| crystal | system | theory | mixing energy relative to isostructural Sn2GeSe6 and Sn2GeTe6 sheets [meV atom⁻¹] |
|---|---|---|---|
| Sn2GeTe4Se2 | 2D slab | MACE-MPA-0 (machine-learned potential) | -2.725 |